Simulation summary

formula & symmetry & system & theory & result \\
\hline
Zr₅Si₄ & R3̄m & +2.25% biaxial strain in the (0001) plane, other dimensions held & r²SCAN & mean nearest-neighbour distance 2.696 Å; shortest Si–neighbor distance in the first coordination shell 2.638 Å; longest center-to-vertex distance in the Si coordination polyhedron 2.806 Å \\
SnMoS4 & Pmma & +1.6% biaxial strain in the (010) plane, other dimensions held & rev-vdW-DF2 & mean nearest-neighbour distance 2.455 Å; shortest S–neighbor distance in the first coordination shell 2.368 Å; longest center-to-vertex distance in the S coordination polyhedron 2.732 Å \\
high-pressure clinoenstatite (MgSiO₃) & - & +2% biaxial strain in the (100) plane, other dimensions held & r²SCAN & mean nearest-neighbour distance 1.710 Å; shortest Mg–neighbor distance in the first coordination shell 2.020 Å; longest center-to-vertex distance in the Mg coordination polyhedron 2.424 Å \\
Ba₂CaSb₂ & P3̄m1 & on the lattice of Ba2SrSb2 & GGA-PBEsol & mean nearest-neighbour distance 3.429 Å; average distance from the Ca site to its 12 nearest neighbors 3.771 Å \\
Pb₆CdSnSe₈ & P2/m & -1.5% uniaxial strain along [100], other dimensions held & HSE & mean nearest-neighbour distance 2.967 Å; shortest Se–neighbor distance in the first coordination shell 2.868 Å; longest center-to-vertex distance in the Se coordination polyhedron 3.150 Å \\
BaCoSeSO₈ & Cm & spins up-up-down & GGA-PBEsol & mean nearest-neighbour distance 1.703 Å \\
Hg₃CdSe₂Te₂ & R3m & on the lattice of Hg3ZnSe2Te2 & r²SCAN & mean nearest-neighbour distance 2.677 Å; average distance from the Cd site to its 4 nearest neighbors 2.697 Å \\
HfFe6Ge6 & P6/mmm & -2.4% biaxial strain in the (10-10) plane, other dimensions held & GGA-PBEsol & mean nearest-neighbour distance 2.425 Å; shortest Ge–neighbor distance in the first coordination shell 2.391 Å; longest center-to-vertex distance in the Ge coordination polyhedron 2.653 Å \\